First-principles data

formula	space group	theory	theoretical smallest direct gap [eV]	median energy of the optical transitions [eV]
Ca2TiSe4	Cmmm	HSE06	1.222	4.465